Simulation summary

hybrid DFT (HSE06) gives triclinic Nb(HPO3)2 (space group P-1) a theoretical E_g (monolayer) of 2.02 eV.
r²SCAN+rVV10 predicts that rhombohedral Sr3Bi2Se6 (space group R-3m) has a theoretical E_g (monolayer) of 1.57 eV, a theoretical lowest single-layer direct bandgap of 1.92 eV and a theoretical single-layer band gap including spin-orbit interaction of 0.99 eV.